{"compound": "O5Sc2Sr2", "space_group": "P4/mmm, no. 123", "system": "-2.25% biaxial strain in the (100) plane", "method": "hybrid DFT (HSE06)", "computed lowest direct band-gap energy E_dir [eV]": 3.602, "elastic strain energy [meV per atom]": 5.478, "average in-plane stress (σxx + σyy)/2 (tensile > 0) [GPa]": -3.100}